Q: What does PBEsol give for intermetallic Ti3Mo2Co [P4/mmm]?
A: The density of states within about 0.2 eV of the Fermi level is 1.105 states/eV per atom, the spin polarisation near the Fermi level is -0.86 % and the largest spin moment on one atom is 0.419 μB.

Task: estimate the N12 result for NaCu3O2 (sodium copper oxide) [P2].
Answer: mean electron effective mass 1.18 m_e

Q: What does PET-OMAD-S (machine-learned potential) give for intermetallic MgInAl [Imma]?
A: The volume is 22 Å³/atom.

Q: What does LDA give for Hf3TaCN3 [P4/mmm]?
A: The volume is 11 Å³/atom.

Q: What does PBEsol give for Ba2HfPdO6 (barium hafnium palladium oxide) [Fm-3m] (remark: doubtful)?
A: The hole mass (harmonic mean over directions) is 2.486 m_e.

Q: What does r2SCAN give for Cs2MgI3Cl [Immm]?
A: The density is 3.996 g/cm³, the mean distance to the nearest neighbour is 3.082 Å, the lattice constant a is 5.116 Å, the lattice constant b is 5.940 Å, the lattice constant c is 19.32 Å and the mean distance from Cl to its nearest neighbour is 2.558 Å.

Task: estimate the PBEsol result for RaAu2F6 (radium gold fluoride) [Immm].
Answer: lowest optical phonon at the zone centre (negative if imaginary) -29.30 cm⁻¹

Q: What does HSE06 give for β-germanium(IV) nitride (at 15 GPa)?
A: The volume is 11 Å³/atom.